{"formula": "actinium(III) oxide", "sg": "P-3m1", "case": "under 8 GPa pressure", "xc": "HSE", "computed smallest valence-to-conduction band gap at the same k-point [eV]": 5.287}
{"formula": "MgIn2SnO6", "sg": "P-3m1", "xc": "DD-RSH-CAM+SOC", "computed smallest valence-to-conduction band gap at the same k-point [eV]": 2.355}
{"formula": "tellurium trioxide", "sg": "R-3c", "case": "biaxial ε∥ = -3%, (11-20) plane", "xc": "GW (G₀W₀@HSE06)", "computed smallest valence-to-conduction band gap at the same k-point [eV]": 4.440}
{"formula": "CaB2Se4", "sg": "Cccm", "case": "at the lattice parameters of CaB2S4", "xc": "GGA-PBEsol", "computed smallest valence-to-conduction band gap at the same k-point [eV]": 1.028}
{"formula": "ZrSn3S6Se2", "sg": "C2/m", "xc": "GW (G₀W₀@r2SCAN)", "computed smallest valence-to-conduction band gap at the same k-point [eV]": 1.269}
{"formula": "CaLaZnNbO6", "sg": "P1", "xc": "HSE", "computed smallest valence-to-conduction band gap at the same k-point [eV]": 5.086, "polycrystalline shear modulus in the Voigt-Reuss-Hill approximation [GPa]": 58.21, "VRH Young's modulus [GPa]": 154.8, "isotropic Poisson ratio (VRH)": 0.330, "polycrystalline longitudinal sound velocity [km s⁻¹]": 6.291, "transverse elastic wave velocity in the polycrystal [km s⁻¹]": 3.172}
{"formula": "arsenopyrite-type RuSbS", "xc": "mBJ", "computed smallest valence-to-conduction band gap at the same k-point [eV]": 1.252}
{"formula": "Ca3CdO4", "sg": "Pmmm", "case": "(001)-plane biaxial strain: -1.5%, cell clamped out of plane", "xc": "HSE", "computed smallest valence-to-conduction band gap at the same k-point [eV]": 4.408}
{"formula": "ordered Ga0.5Al0.5N", "sg": "Pmc21", "case": "biaxial ε∥ = -2%, (001) plane", "xc": "HSE", "computed smallest valence-to-conduction band gap at the same k-point [eV]": 4.560, "E_strained − E_unstrained [meV per atom]": 13.73, "average in-plane stress (tensile positive) [GPa]": -10.20}
{"formula": "ordered Si0.5Ge0.5O2", "sg": "P21212", "xc": "HSE", "computed smallest valence-to-conduction band gap at the same k-point [eV]": 5.526}
{"formula": "Rb2SeSO5", "sg": "P1", "xc": "HSE", "computed smallest valence-to-conduction band gap at the same k-point [eV]": 5.353}
{"formula": "Cu2ZnCl4", "sg": "P-42m", "case": "at the lattice parameters of Cu2ZnBr4", "xc": "DD-RSH-CAM", "computed smallest valence-to-conduction band gap at the same k-point [eV]": 5.534}
{"formula": "LiAlI4", "sg": "I-4", "xc": "HSE", "computed smallest valence-to-conduction band gap at the same k-point [eV]": 4.951}
{"formula": "Mg4SSe3", "sg": "Pm-3m", "case": "at 9 GPa", "xc": "DFT-LDA", "computed smallest valence-to-conduction band gap at the same k-point [eV]": 2.012}
{"formula": "BeCdSi2As4", "sg": "I-4", "xc": "HSE", "computed smallest valence-to-conduction band gap at the same k-point [eV]": 1.873}
{"formula": "ordered AlP0.2Sb0.8", "sg": "R3m", "case": "under 4.5 GPa pressure", "xc": "GGA-PBEsol", "computed smallest valence-to-conduction band gap at the same k-point [eV]": 0.348}